Formula	Space group	Case	Method	DOS within ~0.4 eV of EF [states/eV per atom]
MgLa4Zn3	Pmmm, No. 47	strontium dopant on a lanthanum site (next to 6 La, 2 Mg and 6 Zn), site fraction 1/16	r2SCAN	0.928
GaB4P5	R3m, No. 160	tin dopant on a gallium site, site fraction 1/4	r2SCAN	0.136
PtAu8Ag6	R-3, No. 148	neutral gold vacancy defect (next to 6 Ag and 7 Au), simulation box of 30 atoms	HSE06	0.226
LaIr2SnSb	Cmme, No. 67	indium dopant on a tin site, site fraction 1/6	HSE06	0.412